orthorhombic YAlTiO5 (space group Pbam)
functional: r²SCAN
conduction-band effective mass: 1.90 m_e